{"formula": "OH-terminated amorphous SiO2 (4.1 OH nm⁻²)", "case": "band of the Si-O stretch of OH bonded to Hf and Si (one mode per cell) at the reacting site after the step O-H* + (O)2Hf(NEtMe)2* → (O)3Hf(NEtMe)* + HNEtMe (earlier: Hf(NEtMe)4 binds at O-H and loses NEtMe as HNEtMe, then the grafted group loses NEtMe as HNEtMe to another O-H), 1.5 nm² cell", "xc": "rev-vdW-DF2", "remark": "not checked against measurements; one small patch, and a learned potential made the glass; the product may have lower forms", "infrared intensity I_⊥ (per cell, field perpendicular to the surface plane) [km/mol]": 11}
{"formula": "OH-terminated amorphous Al2O3 (7.2 OH nm⁻²)", "case": "band of the bend of OH bonded to Al (mixed with the antisymmetric Al-O stretch of OH bonded to three Al; the lower in wavenumber of 2 such; one mode per cell), 1.1 nm² cell", "xc": "r2SCAN+rVV10", "remark": "not checked against measurements; one small patch, and a learned potential made the glass; less sure, as it couples to atoms that were held", "infrared intensity I_⊥ (per cell, field perpendicular to the surface plane) [km/mol]": 46}
{"formula": "(0001)-oriented β-Si3N4 with 6.0 NH2 and 6.0 NH surface species per nm²", "case": "band of the C-C stretch of CH2 bonded to C and Si (mixed with the rock of CH3 bonded to C; the higher in wavenumber of 2 such; one mode per cell) at the reacting site after the step N-H* + Si(nPr)Cl3 → N-Si(nPr)Cl2* + HCl, 1.5 nm² cell", "xc": "rev-vdW-DF2", "remark": "not checked against measurements; the product may have lower forms", "infrared intensity I_⊥ (per cell, field perpendicular to the surface plane) [km/mol]": 0.0}
{"formula": "pristine Rh(111)", "case": "band of the rock of CH3 bonded to C (mixed with the wag of CH2 bonded to C and Zn; the 2nd highest in wavenumber of 4 such; one mode per cell) at the reacting site after the step ZnEt2 → ZnEt* + Et*, 1.0 nm² cell", "xc": "PBEsol", "remark": "not checked against measurements; the product may have lower forms", "infrared intensity I_⊥ (per cell, field perpendicular to the surface plane) [km/mol]": 57}